Simulation summary

SrAlSi2 (P-3m1) | r2SCAN | energy of formation -0.37 eV per atom
HfN (P63/mmc), O_N defect, 1 in 16 | HSE06 | density of states within about 0.4 eV of the Fermi level 0.151 states/eV per atom
Zr2Ge (I4/mmm), (100) surface, 3.9 Å film | r2SCAN+rVV10 | density of states within about 0.2 eV of the Fermi level 1.281 states/eV per atom
LaRhSn2 (Cmcm), (001) surface, 9.2 Å film | HSE12 | work function 4.15 eV
Fe4CoGa (P4/mmm), (101) slab, 10.8 Å film | N12 (remark: doubtful: it includes the strain energy of another functional's geometry) | surface energy 2.43 J/m²
K2AlF6, slab model of the (10-10) surface, about 10 Å thick (on the ordered crystal's own axes), with Cs for the outermost K | WC | density of states within about 0.2 eV of the Fermi level 1.551 states/eV per atom
SrPtTeO6 (P312) | MACE-MPA-0 (machine-learned potential) | volume 14.8 Å³ per atom
AgAuS (P21/m), As_S defect, 1 in 12 | HSE06+D3(BJ) | calculated widest gap near the Fermi level 0.427 eV | calculated gap between filled and empty levels 0.000 eV
Ca2LaN2 (R-3m) | rVV10 | density of states within about 0.4 eV of the Fermi level 0.212 states/eV per atom
ordered In0.8Ga0.2As (I-4m2), neutral V_As defect (site 1 of 3), 30-atom cell | r2SCAN | mean outward shift of the defect site's first shell of neighbours -0.300 Å | largest shift of a host atom 0.306 Å
In3NPAs (Cm), neutral As_i defect, 36-atom cell | HSE06 | calculated widest gap near the Fermi level 0.349 eV | calculated gap between filled and empty levels 0.000 eV
cubic BaF2 | HISS | bulk modulus 61 GPa [experiment: bulk modulus 58.4 GPa]
Nb3Al2 (P4/mbm), (100) surface, 13.9 Å film | AM05 (remark: doubtful: it includes the strain energy of another functional's geometry) | surface energy 2.74 J/m²
BeTl2SiTe4 (I-42m), (100) slab, 8.3 Å film | MS0 | electron affinity 4.88 eV
Y5HfP6 (C2/m), (010) slab, 17.6 Å film | r2SCAN+SOC | density of states within about 0.2 eV of the Fermi level 0.178 states/eV per atom
TiFe4Au (F-43m), neutral V_Au defect, 24-atom cell | TASK (remark: doubtful) | density of states within about 0.4 eV of the Fermi level 0.637 states/eV per atom | spin polarisation near the Fermi level -62.32 % | net spin moment of the cell 35.14 μB | largest spin moment on one atom 2.673 μB
YbZnSn, slab model of the (11-20) surface, about 9 Å thick, with Pb for the outermost Sn | PBEsol | work function 3.85 eV
Rh2CoAl (P3m1), (11-20) surface, 5.4 Å film | PBEsol | work function 4.66 eV
In4NP2As (P1), Pb_In defect (site 3 of 4), 1 in 16 | SevenNet-l3i5 (machine-learned potential) | substitution energy 0.25 eV
VNi2Zn (P4/mmm), Al_Zn defect, 1 in 8 | r2SCAN | substitution energy -0.69 eV
GdNi2 (Fd-3m), La_Gd defect, 1 in 8 | PET-OMat-S (machine-learned potential) | substitution energy 0.28 eV
AuCuSn2 (R-3), Fe substituting for Cu (next to 1 Au, 1 Cu and 6 Sn), 1 in 6 | PBEsol | density of states within about 0.4 eV of the Fermi level 0.430 states/eV per atom | spin polarisation near the Fermi level -18.07 % | net spin moment of the cell 1.361 μB | largest spin moment on one atom 1.520 μB
VSnS3Te (P3m1), neutral S vacancy (site 1 of 3), 24-atom cell | r2SCAN+D3(BJ) (remark: doubtful: the cell, or its vacuum, may be too small for this result) | mean outward shift of the defect site's first shell of neighbours 0.479 Å | largest shift of a host atom 0.479 Å
HfZrAsP (P-6m2), (11-20) surface, 7.4 Å film | r2SCAN | surface energy 1.74 J/m²